Calculated properties

a-SiO₂ (normal density, bond-switching model), one He atom, bottleneck of one cell, ring = 7 Si + 7 O, d(bottleneck center–nearest atom) = 2.42 Å in the unperturbed host, guest–host d_min = 2.46 Å for He···O / r2SCAN+rVV10 (remark: the glass is a bond-switching model) / length of the diffusive jump over the energy barrier: 3.8 Å / maximum displacement of any glass atom between the initial and final states of the hop: 0.1 Å / ΔE‡ for that one hop from the shallower to the deeper site (coarser settings): 0.06 eV / single-jump Ea from the more stable side (coarser settings): 0.07 eV